AlS, sheet, on the lattice of AlSe
functional: HSE06@PBE
electron affinity (EA): 3.2 eV

Sb2S3, 2D sheet, -0.8% uniaxial strain along a shortest lattice vector
functional: HSE06@PBE
electron affinity (EA): 4.9 eV

CdBr2, sheet, +1.5% biaxial strain in its plane
functional: PBE
electron affinity (EA): 4.2 eV

BiSbTe3, 2D sheet, +0.5% biaxial strain in its plane
functional: PBEsol+D3(BJ)
electron affinity (EA): 4.2 eV

NbReS4, 2D sheet, +2.4% biaxial strain in its plane
functional: HSE06@PBE
electron affinity (EA): 4.5 eV

HfS2, sheet, +2% uniaxial strain along a shortest lattice vector
functional: PBE
electron affinity (EA): 5.1 eV

AlNbAs2Br2, 2D sheet, -1.6% biaxial strain in its plane
functional: HSE06@PBE
remark: doubtful
electron affinity (EA): 4.4 eV

SnSSe, 2D sheet
functional: r2SCAN
remark: doubtful
electron affinity (EA): 5.4 eV

ZrTi3S8, sheet
functional: PBEsol
electron affinity (EA): 5.8 eV

TaRhS4, 2D sheet
functional: HSE06
electron affinity (EA): 5.5 eV

SnO, 2D sheet, -3% uniaxial strain along a shortest lattice vector
functional: PBEsol
electron affinity (EA): 2.6 eV

ordered GaSe0.5S0.5, 2D sheet
functional: r2SCAN
remark: doubtful
electron affinity (EA): 3.7 eV

Bi2SeTe2, sheet
functional: PBEsol
electron affinity (EA): 3.9 eV

WTe2, sheet
functional: HSE06
electron affinity (EA): 3.5 eV

BiSbSeTe2, 2D sheet
functional: PBEsol
remark: doubtful
electron affinity (EA): 4.8 eV

MoTe2, 2D sheet, +0.5% biaxial strain in its plane
functional: PBE
electron affinity (EA): 3.8 eV